When an ordered monolayer of the silanetriol C11H24O3Si (O-H* + R-Si(OH)3 → O-Si(OH)2R* + H2O, R = undec-10-enyl) on hydroxylated α-Al2O3(0001), with 15.3 bridging OH per nm² (3.41 molecules per nm², 2 per cell) is calculated with rev-vdW-DF2 (remark: this kind of calculation missed its lab check; such tilts were far too large; the silanes aren't cross-linked), the average tail tilt angle from the surface normal is 48 degrees.
We ran rev-vdW-DF2 on an ordered monolayer of the sulfonic acid C12H26O3S (R-SO3H → RSO3* + H*, R = dodecyl, H* on a surface anion) on bare tetragonal SrTiO3(001), TiO2-ended (surface density 4.95 molecules per nm², 3 in each cell) (remark: this kind of calculation missed its lab check; such tilts were far too large) and found that its average tail tilt angle from the surface normal is 31 degrees.
When an ordered monolayer of the phosphonic acid C6H2F5O3P (R-PO(OH)2 → RPO3H* + ½ H2, R = pentafluorophenyl) on bare Mo(110) surface (surface density 4.09 molecules per nm², 2 in each cell) is calculated with rev-vdW-DF2 (remark: this kind of calculation missed its lab check; such tilts were far too large), the average tail tilt angle from the surface normal is 5 degrees.
We ran rev-vdW-DF2 on an ordered monolayer of the phosphonic acid C4H11O3P (R-PO(OH)2 → RPO3H* + ½ H2, R = butyl) on bare tetragonal W2N(001), of the β-Mo2N type (3.64 molecules per nm², 2 per cell) (remark: this kind of calculation missed its lab check; such tilts were far too large) and found that its average tail tilt angle from the surface normal is 42 degrees.
When an ordered monolayer of the alcohol C12H26O (R-OH → RO* + H*, R = dodecyl, H* on a surface anion) on clean MgO(100) (surface density 3.25 molecules per nm², 2 in each cell) is calculated with rev-vdW-DF2 (remark: this kind of calculation missed its lab check; such tilts were far too large; protons moved, so the layer isn't quite the equation's product), the average tail tilt angle from the surface normal is 55 degrees.
When an ordered monolayer of the thiol C11H24OS (R-SH → RS* + H*, R = 11-hydroxyundecyl, H* on a surface anion) on pristine (110) surface of rutile SnO2 (surface density 3.11 molecules per nm², 2 in each cell) is calculated with rev-vdW-DF2 (remark: this kind of calculation missed its lab check; sensitive to the slab's thickness; such tilts were far too large), the average tail tilt angle from the surface normal is 59.5 degrees.
When an ordered monolayer of the thiol C7H8S (R-SH → RS* + ½ H2, R = benzyl) on clean TiN(100) (surface density 4.48 molecules per nm², 2 in each cell) is calculated with rev-vdW-DF2 (remark: this kind of calculation missed its lab check; such tilts were far too large), the average tail tilt angle from the surface normal is 18 degrees.
We ran rev-vdW-DF2 on an ordered monolayer of the alcohol C18H38O (R-OH → RO* + ½ H2, R = octadecyl) on clean NiAl(110) (surface density 3.46 molecules per nm², 2 in each cell) (remark: this kind of calculation missed its lab check; such tilts were far too large) and found that its average tail tilt angle from the surface normal is 51.5 degrees.
We ran rev-vdW-DF2 on an ordered monolayer of the carboxylic acid C12H25NO2 (R-COOH → RCOO* + H*, R = 11-aminoundecyl, H* on a surface anion) on (-111) face of bare monoclinic HfO2 (surface density 4.58 molecules per nm², 2 in each cell) (remark: this kind of calculation missed its lab check; such tilts were far too large) and found that its average tail tilt angle from the surface normal is 41.5 degrees.
We ran rev-vdW-DF2 on an ordered monolayer of the sulfonic acid C4H10O3S (R-SO3H → RSO3* + ½ H2, R = butyl) on bare Ta(110) surface (surface density 3.72 molecules per nm², 2 in each cell) (remark: this kind of calculation missed its lab check; such tilts were far too large) and found that its average tail tilt angle from the surface normal is 61 degrees.
When an ordered monolayer of the thiol C11H25NS (R-SH → RS* + ½ H2, R = 11-aminoundecyl) on bare Al(111) surface (surface density 4.15 molecules per nm², 2 in each cell) is calculated with rev-vdW-DF2 (remark: this kind of calculation missed its lab check; such tilts were far too large), the average tail tilt angle from the surface normal is 43 degrees.
When an ordered monolayer of the thiol C6H6S (R-SH → RS* + ½ H2, R = phenyl) on clean ZrN(100) (surface density 4.77 molecules per nm², 2 in each cell) is calculated with rev-vdW-DF2 (remark: this kind of calculation missed its lab check; such tilts were far too large), the average tail tilt angle from the surface normal is 35.5 degrees.